Simulation summary

1. Hg2Zn4TeSSe4 (C2): optB88-vdW (remark: doubtful: it includes the strain energy of another functional's geometry) mixing enthalpy with respect to Imm2 HgZn$_{2}$SSe$_{2}$ and Imm2 HgZn$_{2}$TeSe$_{2}$ 0.115 meV per atom